DFT results

r2SCAN meta-GGA gives a neutral Zr vacancy (next to 2 Sc and 9 Zr) in ScZr7 (Immm) (24-atom cell) a density of states within about 0.4 eV of the Fermi level of 1.054 states/eV per atom. GGA-PBEsol gives the (110) surface of Sn1 Ta1 Ti2 (P4/mmm) (4.8 Å thick) a density of states within about 0.2 eV of the Fermi level of 1.595 states/eV per atom. r2SCAN meta-GGA gives Ba<sub>La</sub> (15-fold site) in La2 Sn1 Zn5 (P2<sub>1</sub>/m) (1 of 8 replaced) a substitution energy of 1.4 eV. BLYP predicts that Cu<sub>Si</sub> in scheelite-type zirconium silicate (1 of 4 replaced) has a net spin moment of the cell of 1 μB and a largest spin moment on one atom of 0.289 μB. GGA-PBEsol gives Sb<sub>W</sub> (11-fold site) in Al4 W1 (Cm) (1 of 6 replaced) a density of states within about 0.4 eV of the Fermi level of 0.288 states/eV per atom. GGA-PBEsol gives Ag2 Ni1 Pd6 Sn3 (C2/m) a formation energy of -0.4 eV per atom. SOGGA gives Pb<sub>Sn</sub> in Ni5 Pt1 Sn2 (I4/mmm) (1 of 8 replaced) a density of states within about 0.4 eV of the Fermi level of 0.780 states/eV per atom. HSE06 hybrid DFT gives Ba<sub>Sc</sub> (8-fold site) in Sc5 Si3 (P6<sub>3</sub>/mcm) (1 of 20 replaced) a substitution energy of 3.5 eV. r2SCAN+D3(BJ) gives Sb<sub>Te</sub> (site 1 of 3) in Mo4 S5 Te3 (Pm) (1 of 6 replaced) a net spin moment of the cell of 0.959 μB and a largest spin moment on one atom of 0.216 μB. r2SCAN meta-GGA gives V<sub>O</sub><sup>0</sup> (4-fold site) in Cr1 O6 Sr2 Ta1 (I4/m) (30-atom host supercell) (remark: not the ground state) a mean outward shift of the defect site's first shell of neighbours of -0.038 Å and a largest shift of a host atom of 0.113 Å. GGA-PBEsol predicts that the (001) surface of Mn1 Ta2 (I4/mmm) (19.3 Å thick) has a surface energy of 3.4 J/m². GGA-PBEsol predicts that Se<sub>Te</sub> in a sheet of germanium telluride (GeTe) (dopant: Se, 11.1%) has a density of states within about 0.4 eV of the Fermi level of 0.002 states/eV per atom. r2SCAN meta-GGA gives the (001) surface of As1 Pt1 Sb1 (P2<sub>1</sub>3) (9.3 Å thick) a surface energy of 1.0 J/m². HSE06 hybrid DFT gives the (110) surface of Co2 Ta1 Ti1 (P4/mmm) (6.0 Å thick) a density of states within about 0.2 eV of the Fermi level of 0.633 states/eV per atom. r2SCAN meta-GGA predicts that Al1 K1 Se2 (C2/c) has a median energy of the optical transitions of 6.861 eV. SCAN+rVV10 predicts that Ga1 Mn2 Ta1 (Fm-3m) has a density of states within about 0.4 eV of the Fermi level of 0.576 states/eV per atom, a spin polarisation near the Fermi level of -5.47 % and a largest spin moment on one atom of 3.174 μB. DFT-LDA gives the (001) surface of Pb1 Sr2 (Pnma) (20.2 Å thick) (remark: doubtful: it includes the strain energy of another functional's geometry) a surface energy of 0.7 J/m². TASK gives the (101) surface of Sc5Ni4Zn (P4/mmm) (12.4 Å film) a work function of 3.2 eV. r2SCAN meta-GGA gives C<sub>Al</sub><sup>0</sup> (site 1 of 2) in Al3 C3 Hf4 Nb2 (C2/c) (24-atom host supercell) a mean outward shift of the defect site's first shell of neighbours of -0.050 Å and a largest shift of a host atom of 0.175 Å. WC gives P<sub>Si</sub> in a sheet of silicon carbide (SiC) (dopant: P, 4.17%) an electron affinity of 2.9 eV. r2SCAN meta-GGA predicts that Sr<sub>i</sub><sup>0</sup> in P6 Pd5 Pt1 Sr4 (Immm) (32-atom host supercell) has a density of states within about 0.4 eV of the Fermi level of 0.314 states/eV per atom. PBEsol+DMFT gives As<sub>P</sub> (9-fold site) in Cr1 Ni1 P1 (P-62m) (1 of 9 replaced) a largest lasting moment of a d shell in the paramagnet of 2.546 μB and a largest instantaneous moment of a d shell of 3.071 μB. r2SCAN meta-GGA gives a neutral Ir-on-Pt antisite (next to 6 Ir, 2 Pt and 4 Ti) in Ti2Ir3Pt3 (Pmmm) (32-atom cell, from the pure elements) a formation energy of 0.0 eV. HSE06 hybrid DFT gives the (110) surface of Mo1 Si1 V2 (Ama2) (9.6 Å thick) a density of states within about 0.2 eV of the Fermi level of 0.556 states/eV per atom. AM05 predicts that O5 Pb2 Te1 (C2/m) has a hole mass (harmonic mean over directions) of 1.496 m_e. mBEEF predicts that the (110) surface of TiSnS3Se (Imm2) (15.1 Å film) has an electron affinity of 5.7 eV. r2SCAN meta-GGA predicts that Zr<sub>Hf</sub><sup>0</sup> in Ga3 Hf3 Sb3 Zr7 (P-62m) (32-atom host supercell) has a density of states within about 0.4 eV of the Fermi level of 0.550 states/eV per atom. mBEEF gives Pb<sub>Al</sub> (site 1 of 2) in D022 titanium trialuminide (1 of 27 replaced) (remark: doubtful: it includes the strain energy of another functional's geometry) a substitution energy of 1.3 eV. rVV10 gives Re substituting for Fe (next to 4 Fe and 4 Ge) in Fe3Ge (Fm-3m) (1 in 24) a density of states within about 0.4 eV of the Fermi level of 0.901 states/eV per atom, a spin polarisation near the Fermi level of -9.67 %, a net spin moment of the cell of 42.24 μB and a largest spin moment on one atom of 2.543 μB. r2SCAN meta-GGA predicts that Fr2RbLuF6 (Fm-3m) has a volume of 22 Å³ per atom. SevenNet-l3i5 (machine-learned potential) predicts that Al9 Ga13 In2 N15 P9 (P31m) (closely spaced dopants) (remark: doubtful: the cells may differ in a second way, such as a distortion that only some of them made, so their differences needn't come from the stated change) has an interaction energy of the pair (negative for attraction) of -0.161 eV. DFT-LDA gives the (11-20) surface of C4 V3 Zr1 (R-3m) (4.5 Å thick) (remark: doubtful: it includes the strain energy of another functional's geometry) a surface energy of 3.6 J/m².